According to r2SCAN meta-GGA, Sr2ZnIrO6 [I4/m] has a magnetic moment of 0.00 μB/atom. According to r2SCAN+D4, As4S4·2H2O [C2] has a magnetic moment of 0.00 μB/atom. At the r2SCAN+U level, CsKCoO3 [Ama2] shows a magnetic moment of 0.00 μB/atom. At the r2SCAN meta-GGA level, Cs2Mn2Au15 [R-3m] shows a magnetic moment of 0.00 μB/atom. At the r2SCAN meta-GGA level, GdOsSi [P4/nmm] shows a magnetic moment of 2.55 μB/atom. At the r2SCAN+rVV10 level, brannerite-type cadmium metavanadate shows a magnetic moment of 0.00 μB/atom. At the DFT (PBE) level, Na3Y3I2Br10 [P2/m] shows a magnetic moment of 0.00 μB/atom. According to r2SCAN meta-GGA, HfFeSi [P-62m] has a magnetic moment of 0.00 μB/atom. According to r2SCAN+rVV10, manganese tribromide [P-31m] has a magnetic moment of 1.00 μB/atom. According to HSE06 hybrid DFT, tetragonal CsN3 [I4/mcm] has a magnetic moment of 0.00 μB/atom. At the DFT (PBE) level, SnTaS2 [P63/mmc] shows a magnetic moment of 0.00 μB/atom. According to r2SCAN meta-GGA, Mn4RuAu [P4/mmm] has a magnetic moment of 0.00 μB/atom.